DFT results

Crystal & Case & Theory & Remark & Overall free-energy barrier ΔG‡ (25 °C, largest climb from the reactants or any earlier minimum) [kJ mol⁻¹] & log10 of the Eyring rate constant per bond (s⁻¹) in pure water at 25 °C \\
\hline
the aqueous cleavage of the Si-N bond of Si(NH2)F2-N(SiH3)2 (a cluster model of silicon nitride) by water & 3 further explicit waters, in pure water, associative path & ωB97M-V/SMD//B3LYP-D4 & this method missed its lab check; probably overstates the barrier, as another protonated group would leave first; ωB97M-V's Si-N barriers are far below those from measured etch rates & 51.2 & 3.8 \\